Computed values

Within DFT (r2SCAN), Au_Si in 4H-SiC (4H, Si(h) site, neutral charge state, 3 unpaired electrons) is found to have a distance of the gold atom from its nominal lattice position of 0.01 Å. Within DFT (r2SCAN), Au on Ga's site in zinc-blende GaAs [F-43m] (charge -2) is found to have a distance of the gold atom from its nominal lattice position of 0.01 Å. Au_C in cubic diamond (C) (neutral charge state, spin magnetic moment 3 μ_B) was studied in DFT (r2SCAN), where its distance of the gold atom from its nominal lattice position equals 0.00 Å.